The C_Si–N_i complex in diamond cubic silicon (Fd-3m) (charge -1, Cs symmetry, local vibrational mode: the 2nd highest of 5) was studied in PBEsol at r2SCAN's lattice, where its harmonic frequency calculated in the 64-atom host supercell with one k-point equals 722 cm^-1.